Computed values

With GAM, we obtain for Cs2K2ZrSe4 (C222) (remark: doubtful) a hole mass (harmonic mean over directions) of 3.467 m_e. With r2SCAN meta-GGA, we obtain for KTlO (C2/m, no. 12) (+1.6% axial strain in the [100] direction) a hole mass (harmonic mean over directions) of 1.539 m_e, an energy relative to the unstrained cell of 0.384 meV/atom and a uniaxial stress, positive in tension of 0.455 GPa. With DFT (PBEsol), we obtain for KTlMnSnI6 (R3, no. 146) a hole mass (harmonic mean over directions) of 0.397 m_e and a largest spin moment on one atom of 4.172 μB. Calculations on C18H14O2Se2 (P-1) (on the lattice of C18H14O2S2) with DFT-LDA yield a hole mass (harmonic mean over directions) of 1.692 m_e.